Simulation summary

Ba4P2ClBr in P2/m
functional: LDA
remark: doubtful: it includes the strain energy of another functional's geometry
E$_{f}$: -1.73 eV per atom

CsRbCaBr$_{4}$ in #107
functional: PBEsol
average high-frequency dielectric constant: 2.846
polarization-averaged long-wavelength refractive index: 1.687
extraordinary minus ordinary refractive index: -0.002